formula & space group & case & functional & remark & formation energy [eV] \\
\hline
Ba3Zn4Ge2 & C2/m & neutral B interstitial, 27-atom cell, from the pure elements & DFT-PBEsol & - & 1.7 \\
tetragonal LaCa$_6$Te$_8$ & I4/mmm, tetragonal & neutral Te vacancy defect (v$_{\mathrm{Te}}$) (6-fold site), 30-atom host supercell, chemical potentials taken from the elemental phases & r2SCAN+SOC & doubtful: it includes the strain energy of another functional's geometry & 2.0 \\